{"formula": "pristine (100)-oriented Si0.5Ge0.5 surface with p(2×2)-ordered asymmetric dimers", "case": "recoil ejection of Ge from the surface, kick 50° from the outward normal at a random open azimuth to the Ge atom, which has 2 Ge-Ge and 1 Ge-Si bonds to the surface and is outermost, 1.22 nm² cell at 0 K, one trajectory after a recoil of 11.74 eV", "xc": "r²SCAN molecular dynamics", "E_⊥(Ge) at t = 153.13 fs [eV]": 0.78, "E_⊥(Ge) at t = 193.26 fs [eV]": 0.47}